DFT results

crystal & system & method & remark & ¹⁷O quadrupole coupling C_Q (eQV_zz/h) [MHz] \\
\hline
InGaZnO$_{4}$ in a low-density amorphous state at 4.75 g/cm³ & O atom (bonded to 3 In and 1 Ga; 3.19 Å from the defect) at interstitial H (charge -1; as a hydroxyl; nearest metals In at 2.5 Å, Zn at 2.6 Å, In at 2.8 Å, Zn at 2.8 Å and Zn at 2.8 Å) & LAK on r2SCAN geometries & such values missed their lab check; a learned potential made the glass; metals trap two of the electrons, and in HSE06 such forms are almost never as stable as charge +1; includes a lasting rearrangement of the glass & -2.81 \\